Calculated properties

Compound, Space group, Functional, Volume [Å³ per atom]
cobalt aluminum oxide CoAl3O6, "R32, no. 155", HSE, 8.4
Nb2SeS2, "C222_1, no. 20", optB88-vdW, 19.4